Simulation summary

r²SCAN run on double perovskite barium indium tantalate finished: volumetric mass density = 7.73 g/cm^3, decomposition energy (negative if stable) = -71 meV/atom, cohesive energy = 6.13 eV atom⁻¹